First-principles data

## bare Ru(0001) slab, ethanol adsorbed, 1.01 nm² periodic slab model
r2SCAN+rVV10 results
shortest adsorbate–surface O–Ru distance (O of the adsorbate, Ru of the surface): 2.25 Å
Q_Bader(adsorbate): 0.02 e